Computed values

We ran HSE06 on MoAg3O3F3 in R3, rhombohedral and found that its calculated direct band gap is 3.64 eV. We ran HSE06 on Sn2SeS in P21/m, monoclinic and found that its calculated direct band gap is 1.41 eV. We ran r2SCAN on Sn2MnLu in Pbam, orthorhombic (remark: the magnetic order is undecided) and found that its magnetic moment per atom is 0.00 μB per atom. When AlNaO2 in Pna21, orthorhombic is calculated with G0W0 with the Bethe-Salpeter equation (from r2SCAN), the calculated optical energy gap from BSE on top of G0W0 is 6.46 eV, the G0W0-BSE energy of the first direct exciton is 6.52 eV and the calculated binding energy of the exciton associated with the optical gap is 0.92 eV.